At the r2SCAN+rVV10 level, a 3-atom Fe cluster on the bare GaN(10-10) surface (lowest heaped or upright form) shows a closest Fe···Fe contact within the cluster of 2.31 Å, a min. distance to a surface nitrogen atom of 1.93 Å, a Bader charge transfer from the cluster to the support (positive when the cluster loses electrons) of 0.76 e, a sum of the Hirshfeld spin moments of the cluster atoms of 10.0 μB and an E_adh (vs. isolated cluster at its as-adsorbed geometry, positive if bound) of 4.61 eV.
According to DFT-PBEsol, a 5-atom Fe cluster on bare RuAl(110) (lowest heaped or upright form) has a closest Fe···Fe contact within the cluster of 2.23 Å, a min. distance to a surface ruthenium atom of 2.41 Å, a Bader charge transfer from the cluster to the support (positive when the cluster loses electrons) of -0.13 e, a sum of the Hirshfeld spin moments of the cluster atoms of 14.3 μB and an E_adh (vs. isolated cluster at its as-adsorbed geometry, positive if bound) of 10.37 eV.
According to r2SCAN+rVV10, Fe_5 on TiN(111):NH, with NH in all sites of the next N layer (lowest heaped or upright form) (remark: its magnetic state differs between methods; an idealized termination) has a closest Fe···Fe contact within the cluster of 2.31 Å, a min. distance to a surface nitrogen atom of 1.96 Å, a Bader charge transfer from the cluster to the support (positive when the cluster loses electrons) of 1.91 e, a sum of the Hirshfeld spin moments of the cluster atoms of 16.1 μB and an E_adh (vs. isolated cluster at its as-adsorbed geometry, positive if bound) of 4.46 eV.
At the r2SCAN+rVV10 level, Fe_2/ML-MoTe₂ (ML = monolayer) (lowest heaped or upright form) (remark: an atom lies within the surface) shows a closest Fe···Fe contact within the cluster of 2.47 Å, a min. distance to a surface molybdenum atom of 2.38 Å, a Bader charge transfer from the cluster to the support (positive when the cluster loses electrons) of 0.48 e, a sum of the Hirshfeld spin moments of the cluster atoms of 5.4 μB and an E_adh (vs. isolated cluster at its as-adsorbed geometry, positive if bound) of 3.14 eV.
At the r2SCAN+rVV10 level, 2-atom Fe nanocluster on adsorbate-free beta-Si₃N₄(0001) (lowest flat-lying form) (remark: the surface is metastable, as it has a lower form) shows a closest Fe···Fe contact within the cluster of 2.44 Å, a min. distance to a surface nitrogen atom of 1.85 Å, a Bader charge transfer from the cluster to the support (positive when the cluster loses electrons) of 1.34 e, a sum of the Hirshfeld spin moments of the cluster atoms of 6.5 μB and an E_adh (vs. isolated cluster at its as-adsorbed geometry, positive if bound) of 7.38 eV.
According to r2SCAN+rVV10, Fe_4 cluster adsorbed on Cu(100) (lowest flat-lying form) has a closest Fe···Fe contact within the cluster of 2.34 Å, a min. distance to a surface copper atom of 2.40 Å, a Bader charge transfer from the cluster to the support (positive when the cluster loses electrons) of 0.78 e, a sum of the Hirshfeld spin moments of the cluster atoms of 12.8 μB and an E_adh (vs. isolated cluster at its as-adsorbed geometry, positive if bound) of 8.57 eV.